Simulation summary

Formula  Method  Remark  Pairing energy (positive = bound) for neutral defects [eV]
S on Se's site beside a vacancy of Se across the layer in free-standing monolayer 2H-WSe2  rev-vdW-DF2  not checked against measurements  0.07